Relaxed structures from a DFT study of S on P's site at the P core of the Lomer edge dislocation in GaP (F-43m)

They can include metastable forms and reference structures, such as a clean host or a free molecule. Learned potentials proposed many of the starting structures, and made any amorphous part.

The defect in the dipole's cell (Ga280P279S, charge -1), relaxed in r2SCAN:
560
Lattice="19.1433 -19.3605 -1.9294 19.1434 19.3605 1.9258 0 0 15.4207" pbc="T T T"
Ga 19.203 -17.29 -0.002
P 21.209 -15.912 -0.002
P 17.404 -15.847 -0.002
Ga 19.663 -11.767 -0.002
Ga 23.497 -11.8 -0.003
Ga 15.907 -11.677 -0.002
Ga 12.144 -11.521 -0.001
P 25.487 -10.453 -0.003
P 21.593 -10.387 -0.003
P 10.205 -10.268 -0.001
P 14.073 -10.271 -0.002
P 17.817 -10.343 -0.002
Ga 8.297 -6.424 -0.002
Ga 12.115 -6.423 -0.002
Ga 15.861 -6.319 -0.003
Ga 19.576 -6.228 -0.004
Ga 23.437 -6.21 -0.006
Ga 27.388 -6.117 -0.012
Ga 31.248 -6.084 0.008
P 10.205 -5.166 -0.002
P 6.465 -5.031 -0.002
P 13.947 -5.031 -0.002
P 17.639 -4.845 -0.001
P 21.442 -4.832 0
P 25.322 -4.776 0.009
P 33.35 -4.744 0.014
Ga 9 -1.193 -0.002
Ga 11.417 -1.193 -0.002
Ga 5.349 -0.789 -0.002
Ga 15.071 -0.788 -0.003
Ga 1.515 -0.708 -0.005
Ga 18.911 -0.709 -0.004
Ga 22.777 -0.667 -0.002
Ga 35.95 -0.658 -0.018
Ga 26.665 -0.589 0.026
P 29.296 -4.66 0.073
P 18.841 -18.632 1.93
Ga 17.603 -14.493 1.93
Ga 21.411 -14.546 1.927
P 23.414 -13.197 1.926
P 19.557 -13.132 1.927
P 15.837 -13.001 1.927
Ga 10.205 -8.977 1.926
Ga 14.063 -8.978 1.926
Ga 17.818 -9.003 1.926
Ga 21.596 -8.996 1.926
Ga 25.484 -9.015 1.925
Ga 29.337 -9.012 1.925
P 8.273 -7.714 1.927
P 12.137 -7.714 1.926
P 15.939 -7.634 1.926
P 19.679 -7.596 1.926
P 23.519 -7.613 1.925
P 27.401 -7.558 1.925
Ga 10.207 -3.887 1.927
Ga 6.594 -3.725 1.927
Ga 13.823 -3.724 1.926
Ga 17.42 -3.488 1.926
Ga 21.19 -3.455 1.925
Ga 25.052 -3.357 1.925
Ga 33.749 -3.368 1.925
Ga 29.345 -2.826 1.925
P 8.459 -2.431 1.927
P 11.957 -2.432 1.927
P 4.952 -2.126 1.927
P 15.465 -2.125 1.926
P 19.215 -2.058 1.926
P 23.002 -2.027 1.926
P 35.735 -2.012 1.924
P 26.866 -1.92 1.925
S 32.162 -1.66 1.925
Ga 7.874 1.838 1.927
Ga 12.545 1.838 1.927
Ga 3.91 2.02 1.928
Ga 16.509 2.02 1.926
Ga 20.364 2.066 1.926
Ga 24.142 2.123 1.925
Ga 34.577 2.156 1.924
Ga 27.708 2.532 1.925
Ga 31.004 2.562 1.924
P 10.207 2.995 1.927
P 6.006 3.337 1.927
P 14.41 3.339 1.927
P 18.353 3.449 1.926
P 22.169 3.5 1.926
P 25.763 3.743 1.925
P 32.949 3.762 1.924
P 29.345 4.099 1.925
Ga 8.269 7.429 1.926
Ga 12.138 7.432 1.926
Ga 16.054 7.566 1.927
Ga 19.893 7.591 1.926
Ga 23.65 7.677 1.925
Ga 27.411 7.837 1.925
P 10.203 8.895 1.927
P 14.06 8.917 1.928
P 17.96 8.977 1.927
P 21.739 9.015 1.925
P 25.482 9.087 1.925
Ga 23.694 13.04 1.924
Ga 19.978 13.131 1.923
Ga 16.105 13.167 1.93
P 18.112 14.534 1.928
P 21.915 14.516 1.926
Ga 31.248 -6.084 3.841
P 25.322 -4.776 3.841
P 29.296 -4.66 3.776
P 33.35 -4.744 3.835
Ga 26.666 -0.589 3.824
P 28.226 1.231 3.843
P 30.483 1.257 3.833
Ga 19.199 -17.291 3.862
P 21.206 -15.913 3.856
P 17.404 -15.844 3.865
Ga 19.662 -11.767 3.856
Ga 23.497 -11.8 3.854
Ga 15.906 -11.678 3.856
Ga 12.142 -11.522 3.854
P 25.487 -10.453 3.854
P 21.593 -10.386 3.854
P 10.205 -10.268 3.854
P 14.072 -10.272 3.854
P 17.816 -10.343 3.855
Ga 8.297 -6.424 3.855
Ga 12.115 -6.423 3.855
Ga 15.861 -6.319 3.855
Ga 19.576 -6.228 3.855
Ga 23.437 -6.209 3.856
Ga 27.388 -6.117 3.862
P 10.205 -5.166 3.855
P 6.465 -5.031 3.855
P 13.947 -5.031 3.855
P 17.639 -4.845 3.853
P 21.441 -4.831 3.851
Ga 9 -1.193 3.855
Ga 11.417 -1.193 3.855
Ga 5.349 -0.789 3.857
Ga 15.07 -0.788 3.855
Ga 1.515 -0.707 3.86
Ga 18.911 -0.709 3.856
Ga 22.777 -0.667 3.853
Ga 35.95 -0.658 3.866
Ga 32.108 -0.471 3.928
P 7.441 0.521 3.855
P 12.976 0.521 3.855
P 3.551 0.674 3.857
P 16.869 0.674 3.855
P 20.729 0.723 3.856
P 24.591 0.805 3.864
P 34.166 0.848 3.88
Ga 10.206 4.464 3.855
Ga 6.162 4.723 3.856
Ga 14.252 4.724 3.855
Ga 18.147 4.815 3.855
Ga 21.96 4.855 3.855
Ga 25.659 5.069 3.85
Ga 33.045 5.082 3.855
Ga 29.349 5.346 3.851
P 8.25 5.981 3.855
P 12.162 5.982 3.855
P 16.141 6.168 3.854
P 20.004 6.225 3.854
P 23.723 6.351 3.852
P 27.416 6.554 3.852
P 31.281 6.556 3.852
Ga 14.056 10.357 3.854
Ga 17.955 10.368 3.854
Ga 21.737 10.355 3.853
Ga 25.492 10.38 3.853
P 23.615 11.726 3.853
P 12.129 11.814 3.854
P 16.026 11.757 3.854
P 19.874 11.765 3.853
Ga 18.393 15.902 3.854
Ga 22.144 15.871 3.853
P 20.353 17.306 3.853
Ga 29.299 -3.294 5.709
P 31.575 -1.93 5.736
P 18.805 -18.644 5.781
Ga 17.601 -14.494 5.792
Ga 21.408 -14.547 5.783
P 23.412 -13.198 5.782
P 19.555 -13.132 5.785
P 15.834 -13.004 5.782
Ga 10.205 -8.977 5.782
Ga 14.061 -8.979 5.782
Ga 17.816 -9.004 5.783
Ga 21.594 -8.997 5.782
Ga 25.477 -9.03 5.79
Ga 29.342 -9.015 5.78
P 8.273 -7.714 5.783
P 12.136 -7.714 5.782
P 15.938 -7.634 5.783
P 19.678 -7.597 5.783
P 23.519 -7.618 5.782
P 27.392 -7.577 5.785
Ga 10.207 -3.885 5.782
Ga 6.582 -3.722 5.783
Ga 13.833 -3.721 5.782
Ga 17.453 -3.486 5.78
Ga 21.267 -3.455 5.777
Ga 25.201 -3.382 5.764
Ga 33.501 -3.363 5.769
P 8.453 -2.431 5.782
P 11.961 -2.432 5.783
P 4.93 -2.129 5.782
P 15.486 -2.128 5.781
P 19.266 -2.064 5.78
P 23.119 -2.033 5.776
P 35.588 -2.027 5.779
P 27.118 -1.931 5.757
Ga 7.872 1.838 5.784
Ga 12.546 1.838 5.783
Ga 3.908 2.02 5.786
Ga 16.512 2.019 5.783
Ga 20.367 2.065 5.784
Ga 24.143 2.124 5.787
Ga 34.581 2.155 5.811
Ga 27.704 2.536 5.76
Ga 31.004 2.547 5.766
P 10.208 2.994 5.783
P 6.004 3.337 5.783
P 14.412 3.338 5.783
P 18.355 3.448 5.783
P 22.17 3.501 5.786
P 25.761 3.747 5.777
P 32.946 3.757 5.78
P 29.35 4.093 5.773
Ga 8.269 7.429 5.783
Ga 12.138 7.432 5.782
Ga 16.054 7.566 5.782
Ga 19.894 7.591 5.782
Ga 23.65 7.677 5.78
Ga 27.412 7.836 5.78
P 10.203 8.895 5.782
P 14.06 8.917 5.781
P 17.96 8.977 5.782
P 21.74 9.015 5.781
P 25.482 9.087 5.781
Ga 23.694 13.04 5.782
Ga 19.978 13.131 5.784
Ga 16.105 13.167 5.778
P 18.112 14.533 5.779
P 21.915 14.515 5.781
Ga 19.182 -17.298 7.708
P 17.376 -15.866 7.708
P 21.194 -15.919 7.707
Ga 19.663 -11.764 7.71
Ga 23.494 -11.805 7.712
Ga 15.903 -11.678 7.71
Ga 12.14 -11.523 7.71
P 25.485 -10.462 7.714
P 21.594 -10.386 7.71
P 10.204 -10.268 7.71
P 14.069 -10.273 7.71
P 17.815 -10.344 7.71
Ga 8.296 -6.423 7.71
Ga 12.116 -6.421 7.709
Ga 15.866 -6.316 7.709
Ga 19.586 -6.225 7.708
Ga 23.445 -6.21 7.706
Ga 27.372 -6.13 7.701
Ga 31.313 -6.117 7.699
P 10.206 -5.165 7.71
P 6.462 -5.03 7.71
P 13.95 -5.03 7.71
P 17.648 -4.844 7.708
P 21.458 -4.83 7.707
P 25.344 -4.772 7.703
P 33.349 -4.762 7.701
P 29.343 -4.649 7.699
Ga 8.998 -1.192 7.71
Ga 11.418 -1.192 7.71
Ga 5.335 -0.791 7.71
Ga 15.082 -0.79 7.709
Ga 1.485 -0.712 7.711
Ga 18.934 -0.714 7.708
Ga 22.818 -0.675 7.705
Ga 35.887 -0.666 7.708
Ga 26.77 -0.598 7.694
Ga 31.929 -0.593 7.687
P 7.433 0.517 7.71
P 12.982 0.518 7.709
P 3.533 0.669 7.71
P 16.883 0.669 7.708
P 20.756 0.715 7.708
P 24.643 0.782 7.706
P 34.063 0.789 7.705
P 28.229 1.272 7.703
P 30.473 1.275 7.702
Ga 10.207 4.463 7.711
Ga 6.16 4.722 7.711
Ga 14.254 4.723 7.71
Ga 18.149 4.814 7.71
Ga 21.962 4.855 7.713
Ga 25.661 5.071 7.704
Ga 33.039 5.08 7.707
Ga 29.35 5.339 7.703
P 8.25 5.979 7.71
P 12.163 5.981 7.71
P 16.143 6.168 7.709
P 20.005 6.226 7.711
P 23.724 6.352 7.707
P 27.42 6.552 7.707
P 31.278 6.556 7.707
Ga 14.062 10.352 7.708
Ga 17.955 10.37 7.707
Ga 21.738 10.354 7.71
Ga 25.492 10.379 7.709
P 23.616 11.725 7.71
P 12.14 11.814 7.698
P 16.027 11.759 7.705
P 19.875 11.764 7.711
Ga 18.295 15.908 7.707
Ga 22.107 15.874 7.708
P 20.295 17.299 7.708
P 18.805 -18.644 9.635
Ga 21.406 -14.551 9.633
Ga 17.6 -14.496 9.625
P 23.408 -13.205 9.634
P 19.554 -13.134 9.632
P 15.833 -13.005 9.636
Ga 10.205 -8.976 9.637
Ga 14.063 -8.977 9.636
Ga 17.819 -9.002 9.636
Ga 21.598 -8.996 9.636
Ga 25.482 -9.023 9.635
Ga 29.348 -9.022 9.635
P 8.273 -7.714 9.637
P 12.137 -7.713 9.637
P 15.941 -7.633 9.636
P 19.683 -7.595 9.636
P 23.525 -7.612 9.636
P 27.411 -7.559 9.635
Ga 10.207 -3.885 9.637
Ga 6.58 -3.721 9.637
Ga 13.835 -3.72 9.637
Ga 17.458 -3.486 9.636
Ga 21.277 -3.455 9.636
Ga 25.214 -3.382 9.635
Ga 33.481 -3.372 9.635
Ga 29.337 -3.234 9.635
P 8.452 -2.431 9.637
P 11.962 -2.432 9.637
P 4.925 -2.13 9.638
P 15.49 -2.129 9.636
P 19.274 -2.065 9.636
P 23.133 -2.035 9.636
P 35.568 -2.031 9.634
P 27.139 -1.933 9.635
P 31.555 -1.929 9.635
Ga 7.867 1.835 9.637
Ga 12.55 1.836 9.636
Ga 3.898 2.016 9.637
Ga 16.519 2.016 9.636
Ga 20.378 2.059 9.636
Ga 24.165 2.108 9.636
Ga 34.538 2.116 9.634
Ga 27.7 2.548 9.635
Ga 31.002 2.551 9.635
P 10.208 2.991 9.636
P 5.998 3.334 9.637
P 14.417 3.336 9.636
P 18.363 3.444 9.636
P 22.184 3.491 9.636
P 25.758 3.753 9.635
P 32.943 3.757 9.635
P 29.35 4.098 9.635
Ga 8.27 7.425 9.638
Ga 12.141 7.428 9.637
Ga 16.056 7.565 9.637
Ga 19.893 7.594 9.636
Ga 23.653 7.676 9.636
Ga 27.413 7.833 9.636
P 10.206 8.893 9.636
P 14.063 8.915 9.636
P 17.959 8.979 9.636
P 21.741 9.014 9.637
P 25.484 9.085 9.636
Ga 23.69 13.043 9.636
Ga 19.97 13.136 9.637
Ga 16.107 13.16 9.635
P 18.098 14.534 9.636
P 21.908 14.516 9.636
Ga 19.198 -17.292 11.556
P 21.205 -15.915 11.561
P 17.404 -15.845 11.552
Ga 19.661 -11.769 11.56
Ga 23.493 -11.807 11.558
Ga 15.906 -11.678 11.562
Ga 12.142 -11.522 11.564
P 25.484 -10.463 11.557
P 21.592 -10.389 11.561
P 10.205 -10.268 11.564
P 14.072 -10.272 11.563
P 17.816 -10.344 11.562
Ga 8.296 -6.422 11.565
Ga 12.116 -6.421 11.564
Ga 15.866 -6.317 11.564
Ga 19.586 -6.225 11.564
Ga 23.444 -6.21 11.565
Ga 27.372 -6.131 11.57
Ga 31.313 -6.117 11.572
P 10.206 -5.165 11.564
P 6.462 -5.03 11.564
P 13.95 -5.03 11.564
P 17.648 -4.844 11.564
P 21.458 -4.83 11.565
P 25.344 -4.772 11.567
P 33.349 -4.762 11.569
P 29.343 -4.649 11.571
Ga 8.998 -1.192 11.564
Ga 11.418 -1.192 11.564
Ga 5.335 -0.791 11.565
Ga 15.082 -0.79 11.564
Ga 1.484 -0.712 11.564
Ga 18.934 -0.714 11.564
Ga 22.818 -0.675 11.566
Ga 35.887 -0.666 11.561
Ga 26.77 -0.598 11.577
Ga 31.929 -0.593 11.583
P 7.433 0.517 11.565
P 12.982 0.518 11.564
P 3.533 0.669 11.565
P 16.883 0.669 11.564
P 20.756 0.715 11.564
P 24.643 0.782 11.566
P 34.063 0.789 11.563
P 28.229 1.271 11.567
P 30.473 1.275 11.568
Ga 10.208 4.46 11.563
Ga 6.16 4.719 11.563
Ga 14.255 4.722 11.563
Ga 18.15 4.813 11.562
Ga 21.961 4.855 11.559
Ga 25.661 5.07 11.567
Ga 33.039 5.079 11.562
Ga 29.35 5.338 11.568
P 8.251 5.976 11.564
P 12.164 5.979 11.564
P 16.144 6.166 11.563
P 20.005 6.226 11.561
P 23.724 6.351 11.564
P 27.419 6.551 11.564
P 31.278 6.555 11.563
Ga 14.067 10.348 11.564
Ga 17.955 10.368 11.564
Ga 21.737 10.356 11.563
Ga 25.492 10.38 11.563
P 23.614 11.726 11.563
P 12.139 11.811 11.565
P 16.027 11.756 11.564
P 19.873 11.766 11.564
Ga 18.281 15.91 11.564
Ga 22.1 15.875 11.564
P 20.284 17.297 11.563
P 18.842 -18.633 13.487
Ga 17.602 -14.494 13.487
Ga 21.411 -14.547 13.489
P 23.413 -13.198 13.49
P 19.557 -13.132 13.49
P 15.837 -13.002 13.491
Ga 10.205 -8.977 13.492
Ga 14.063 -8.979 13.49
Ga 17.817 -9.004 13.49
Ga 21.593 -8.999 13.488
Ga 25.477 -9.031 13.481
Ga 29.342 -9.015 13.49
P 8.273 -7.715 13.491
P 12.137 -7.714 13.491
P 15.939 -7.634 13.49
P 19.679 -7.598 13.489
P 23.518 -7.619 13.488
P 27.392 -7.578 13.485
Ga 10.207 -3.885 13.492
Ga 6.582 -3.722 13.492
Ga 13.834 -3.721 13.491
Ga 17.453 -3.486 13.492
Ga 21.267 -3.455 13.495
Ga 25.201 -3.383 13.506
Ga 33.501 -3.363 13.501
P 8.453 -2.431 13.491
P 11.961 -2.432 13.491
P 4.929 -2.128 13.493
P 15.486 -2.128 13.492
P 19.266 -2.064 13.492
P 23.119 -2.033 13.495
P 35.588 -2.027 13.49
P 27.117 -1.932 13.514
P 31.575 -1.93 13.534
Ga 7.872 1.837 13.491
Ga 12.547 1.837 13.491
Ga 3.907 2.019 13.49
Ga 16.512 2.019 13.489
Ga 20.367 2.065 13.488
Ga 24.142 2.124 13.485
Ga 34.581 2.155 13.458
Ga 27.704 2.535 13.511
Ga 31.004 2.547 13.504
P 10.208 2.993 13.491
P 6.004 3.335 13.491
P 14.413 3.337 13.491
P 18.356 3.448 13.49
P 22.17 3.501 13.486
P 25.761 3.746 13.494
P 32.946 3.757 13.49
P 29.35 4.092 13.498
Ga 8.27 7.425 13.491
Ga 12.141 7.428 13.491
Ga 16.056 7.564 13.491
Ga 19.894 7.591 13.491
Ga 23.651 7.676 13.491
Ga 27.412 7.836 13.49
P 10.206 8.892 13.493
P 14.063 8.915 13.492
P 17.96 8.978 13.492
P 21.74 9.014 13.49
P 25.482 9.086 13.49
Ga 23.69 13.043 13.49
Ga 19.97 13.136 13.491
Ga 16.107 13.16 13.494
P 18.098 14.534 13.492
P 21.908 14.516 13.491
Ga 29.299 -3.294 13.561
Ga 32.108 -0.472 15.343
P 7.441 0.52 15.42
P 12.976 0.52 15.419
P 3.551 0.674 15.419
P 16.869 0.674 15.418
P 20.729 0.723 15.416
P 24.591 0.805 15.408
P 34.166 0.847 15.389
P 28.226 1.231 15.428
P 30.483 1.257 15.437
Ga 10.207 4.463 15.419
Ga 6.161 4.722 15.419
Ga 14.253 4.723 15.419
Ga 18.147 4.815 15.418
Ga 21.96 4.855 15.417
Ga 25.659 5.069 15.42
Ga 33.045 5.082 15.415
Ga 29.349 5.346 15.419
P 8.25 5.979 15.419
P 12.163 5.981 15.42
P 16.141 6.168 15.419
P 20.004 6.225 15.418
P 23.723 6.351 15.419
P 27.416 6.554 15.418
P 31.281 6.556 15.418
Ga 14.062 10.352 15.421
Ga 17.955 10.369 15.421
Ga 21.737 10.354 15.417
Ga 25.492 10.38 15.417
P 23.615 11.725 15.417
P 12.14 11.814 15.431
P 16.027 11.759 15.423
P 19.875 11.764 15.417
Ga 18.295 15.908 15.421
Ga 22.107 15.874 15.419
P 20.295 17.299 15.419
